Calculated properties

With DFT-PBEsol, we obtain for TaRhCoZn [F-43m, no. 216] a density of states within about 0.2 eV of the Fermi level of 0.729 states/eV per atom, a mean Fermi velocity of 2.656 10⁵ m/s, a spin polarisation near the Fermi level of 21.21 % and a largest spin moment on one atom of 0.501 μB.

Calculations on Cr4VN3 [P63/mmc] with PET-OMat-S (machine-learned potential) yield a formation energy of -0.3 eV per atom.

With DFT-PBEsol, we obtain for ReWS3Se [P3m1, no. 156] a density of states within about 0.4 eV of the Fermi level of 0.498 states/eV per atom, a spin polarisation near the Fermi level of 8.49 % and a largest spin moment on one atom of 0.249 μB.

Calculations on AuIn3As2Se2 [P-4m2, no. 115] with DFT-PBEsol yield a formation energy of -0.2 eV per atom.

Calculations on BaSrZr2O6 [R3m] (at 5 GPa) with rigid-ion Morse (force field) (remark: doubtful) yield a volume of 14 Å³ per atom.

With PET-OMAD-S (machine-learned potential), we obtain for LiTiRhGe [F-43m, no. 216] a shear modulus (Hill average) of 62.82 GPa, a Young's modulus (Hill average) of 164.7 GPa, an elastic constant C11 of 184.7 GPa, an elastic constant C12 of 125.1 GPa, an elastic constant C44 of 102.9 GPa and a Poisson's ratio (Hill average) of 0.311.

With SevenNet-0 (machine-learned potential), we obtain for LiBi2NbO6 [P21/c, no. 14] (remark: without LO-TO splitting) a highest zone-center phonon frequency of 641 cm⁻¹.

With PET-OMat-S (machine-learned potential), we obtain for ordered PdCoSi0.75Ge0.25 [I4mm, no. 107] a lowest optical phonon at the zone centre (negative if imaginary) of 75.89 cm⁻¹.

Calculations on LaTaO4 [Pbca] (+1.2% biaxial strain in the (001) plane) with DFT-PBEsol yield a hole mass (harmonic mean over directions) of 0.904 m_e, an energy relative to the unstrained cell of 3.908 meV/atom and a mean in-plane stress, positive in tension of 3.588 GPa.

Calculations on Bi2Ge2O7 [Fd-3m, no. 227] ([001] axis strained by +2.4%, remaining dimensions unchanged) with DFT-PBEsol yield a mean electron effective mass of 0.57 electron masses.

Calculations on Cu2In3Bi2 [C2/m, no. 12] with DFT-r2SCAN yield a formation energy of 0.1 eV per atom.

Calculations on Sr2PtCu [P63/mmc, no. 194] (+1.5% (0001) biaxial strain) with DFT-HSE06 yield a volume of 33 Å³ per atom.

Calculations on Al8N4AsP3 [Cm, no. 8] (+2.25% uniaxial strain parallel to [010]) with BLYP yield a computed band gap of 0.3 eV.

With DFT-r2SCAN, we obtain for Hf9Ta2NbO3 [P-3m1, no. 164] (-0.75% uniaxial strain parallel to [0001]) a computed band gap of 0.0 eV.

Calculations on BaSrPBr [R3m, no. 160] with PET-OMat-S (machine-learned potential) yield a formation energy of -1.6 eV per atom.

Calculations on K2HgSiTe4 [I-42m] (+1.5% uniaxial strain along [001]) with PET-MAD-S 1.6 (machine-learned potential) yield a volume of 34 Å³ per atom.

With DFT-HSE06, we obtain for rocksalt NbC [Fm-3m, no. 225] (+1.6% (110) biaxial strain) a computed band gap of 0.0 eV. In experiments on unstrained NbC (NaCl type, Fm-3m), the band gap is 0 eV (a metal, no gap).

Calculations on CrCo12Sn3 [P4/mmm, no. 123] with DFT-PBEsol (remark: doubtful) yield a formation energy of 0.1 eV per atom.

Calculations on Nb3Ru4Ni [I4/mmm] with DFT-PBEsol yield an elastic constant C13 of 198.3 GPa, an elastic constant C33 of 353.6 GPa, an elastic constant C44 of 102.8 GPa, a largest spin moment on one atom of 0.213 μB, a Poisson's ratio (Hill average) of 0.344 and a longitudinal speed of sound in a polycrystal of 5.954 km/s.

Calculations on CsKUBr6 [F-43m, no. 216] with DFT-r2SCAN (remark: doubtful) yield a density of states within about 0.2 eV of the Fermi level of 0.946 states/eV per atom and a spin polarisation near the Fermi level of 100 %.

Calculations on Rh6PdCu [C2/m, no. 12] (ordering with C2/m symmetry, 83% of pairs unlike) with DFT-HSE06 yield a computed band gap of 0.0 eV.

Calculations on GeSi5 [C222, no. 21] with rSCAN yield a volume of 21 Å³ per atom.

Calculations on Ba2Ag4CuGe3 [P-4m2, no. 115] (+1% (001) biaxial strain) with DFT-PBEsol yield a computed band gap of 0.0 eV.

Calculations on C12H12N2Te2 [P-1, no. 2] (+1.5% uniaxial strain parallel to [001]) with r2SCAN+D3(BJ) yield a hole mass (harmonic mean over directions) of 1.350 m_e, an energy relative to the unstrained cell of 0.051 meV/atom and a uniaxial stress, positive in tension of 0.147 GPa.